Simulation summary

| formula | symmetry | case | theory | remark | result |
|---|---|---|---|---|---|
| K$_{2}$Th$_{2}$PuTe$_{6}$ | C2/m | - | r2SCAN+rVV10 | - | DOS(E$_{F}$) 0.48 per eV per atom |
| HgNpGe$_{2}$O$_{8}$ | C2/m | - | DFT (r2SCAN) | - | E$_{f}$ -1.9 eV/atom |
| BaMgCu2Si2 | P-3m1 | - | DFT (r2SCAN) | - | color coordinate L* 67; a* 0.00; CIELAB b* -8; chroma in the CIE L*a*b* colour space 8 |
| AsP$_{3}$O$_{9}$ | Cc | - | DFT (r2SCAN) | - | calculated band gap 5.3 eV |
| Sc$_{5}$ZrIr$_{4}$ | P4/mmm | - | DFT (r2SCAN) | - | elastic shear modulus 61.5 GPa; Young's modulus 159 GPa; ν 0.30; theoretical density 10 g/cm³; bulk modulus 128 GPa; universal elastic anisotropy (A$_{U}$) 0.41 |
| CsNa$_{2}$PSe$_{4}$ | I-42m | - | r2SCAN+rVV10 | - | mean Bader basin volume V$_{Bader}$ of Cs 37.2 Å^3; mean Bader basin volume V$_{Bader}$ of Na 11.3 Å^3; mean Bader basin volume V$_{Bader}$ of P 15.0 Å^3; mean Bader basin volume V$_{Bader}$ of Se 42.0 Å^3 |
| Sr2NiCuAl4 | Amm2 | - | DFT (r2SCAN) | - | electric field gradient V$_{zz}$ at Ni -2.14 ×10²¹ V/m²; η of the EFG at Ni 0.58; absolute value of eQV_zz/h at the nickel nucleus 8.38 MHz; position of the highest-frequency peak in the nickel NQR spectrum 4.42 MHz; electric field gradient V$_{zz}$ at Cu 1.94 ×10²¹ V/m²; η of the EFG at Cu 0.82 |
| NaFeInF$_{6}$ | P4$_{2}$nm | - | r2SCAN+U | - | E above hull 1 meV atom⁻¹; theoretical density 4.23 g/cm³ |
| Na$_{3}$Ta$_{2}$NbN$_{6}$ | C2/m | - | r2SCAN shifted to the HSE06 gap | - | index of refraction at 589 nm for light polarized perpendicular to the ab-plane 2.50; index of refraction along b at a wavelength of 589 nm 3.40; RI at 589 nm (along a) 3.40 |
| Ti$_{3}$MnRu$_{2}$Al$_{3}$ | P-62m | 99Ru Mössbauer parameters | DFT (r2SCAN) | - | Ru Mössbauer isomer shift with respect to ruthenium metal -0.22 mm/s; e²qQ for Ru 0.04 mm/s; electric field gradient V$_{zz}$ at Ru 0.46 ×10²¹ V/m²; η of the EFG at Ru 0.00 |
| Ti2FeIr9 | P4/mmm | - | DFT (r2SCAN) | - | Fe-projected spin moment magnitude from a calculation with spin-orbit coupling 3.22 μ_B; total spin moment (SOC included) 3.23 μB per formula unit |
| UP₂O₈I | No. 12 | - | DFT (r2SCAN) | - | hole effective mass along the b axis 2.5 m₀; m*$_{h}$,a 8.3 m₀ |
| TaF$_{5}$ | Pnma | - | r2SCAN+rVV10 | - | E$_{coh}$ with spin-orbit coupling 5.52 eV/atom |
| K$_{4}$Ba$_{3}$PaO$_{8}$ | C2/m | - | r2SCAN shifted to the HSE06 gap | - | RI at 589 nm (almost normal to the bc plane) 2.41; index of refraction along b at a wavelength of 589 nm 1.79; refractive index (589 nm, 5° from c) 1.81 |
| La$_{2}$Pt$_{3}$In$_{4}$ | Pnma | - | DFT (r2SCAN) | - | In 5s electron count per atom (filled states) 1.1; E$_{F}$-referenced center of mass of the occupied In 5s partial DOS -5.94 eV; In 5p electron count per atom (filled states) 2.1; E$_{F}$-referenced center of mass of the occupied In 5p partial DOS -3.11 eV |
| CuInGa | F-43m | - | DFT (r2SCAN) | - | DOS(E$_{F}$) 0.31 per eV per atom |
| K$_{2}$S$_{2}$O$_{8}$ | P-1 | - | DFT (r2SCAN) | - | m$_{e}$* (15° from [001]) 16 m₀; conduction-band effective mass 12° off the ac-plane normal 34 m₀ |
| DyCu(TeO3)2Cl | P21/c | - | r2SCAN+U | - | AFM transition temperature T$_{N}$ with 4f local moments omitted 2.6 K; mean-field transition temperature T$_{MF}$ without 4f moments 13 K; Curie-Weiss temperature Θ$_{CW}$ (4f moments not included) -13 K |
| Zn$_{2}$NCl | Pna2$_{1}$ | - | DFT (r2SCAN) | - | energy separation ΔE to the next valence band 0.03 eV |
| K3Pb(HF2)F6 | C2/c | - | DFT (r2SCAN) | - | H 1s electron count per atom (filled states) 0.3; DOS-weighted average of E − E$_{VBM}$ over occupied H 1s states -4.47 eV; F 2p electron count per atom (filled states) 5.6; DOS-weighted average of E − E$_{VBM}$ over occupied F 2p states -1.02 eV |
| Ta$_{4}$Ru$_{5}$Rh | C2/m | - | DFT (r2SCAN) | metallic, and in good metals electrons carry most of the heat | K/μ 2.34; longitudinal elastic wave velocity (v$_{l}$) 5.48 km s⁻¹; shear sound velocity 2.86 km s⁻¹; Debye velocity 3.20 km s⁻¹; Debye temperature T$_{D}$ 383 K; κ$_{min}$ 1.0 W m-1 K-1 |
| Rb$_{2}$NaBO$_{3}$ | C2 | - | r2SCAN+SOC | - | valence-band spin splitting 0.00 meV; SOC-induced conduction-band spin splitting 0.00 meV |
| IrPt$_{2}$ | P-3m1 | - | DFT (r2SCAN) | - | calculated band gap 0.0 eV |
| Ti6PdAu | Pm-3 | - | DFT (r2SCAN) | metallic, and in good metals electrons carry most of the heat | κ$_{el}$ at 300 K from the Wiedemann–Franz relation 13 W m-1 K-1; K/μ 2.25; longitudinal elastic wave velocity (v$_{l}$) 5.48 km s⁻¹; shear sound velocity 2.90 km s⁻¹; Debye velocity 3.24 km s⁻¹; Debye temperature T$_{D}$ 380 K; κ$_{min}$ 0.98 W m-1 K-1 |